{"formula": "amorphous phase of InGaZnO₄ (3 K/ps quench)", "case": "O atom (bonded to 1 In and 2 Ga; 3.10 Å from the defect) at an O vacancy holding one H (charge +1; as H on metal; the missing O was bonded to 2 In and 1 Zn; nearest metals Zn at 1.8 Å, In at 2.1 Å, In at 2.1 Å, Ga at 3.3 Å and Zn at 3.5 Å)", "xc": "HSE06 on r²SCAN geometries", "remark": "such values missed their lab check; a learned potential made the glass", "¹⁷O C_Q [MHz]": 5.71}